DFT results

Calculations on Bi on the P site in In4AsP3 (P-43m) (an ordered alloy) with HSE06 yield a Bi–In nearest-neighbour bond length for charge 0 of 2.78 Å and a Bi dopant offset from the lattice site at q = 0 of 0.01 Å.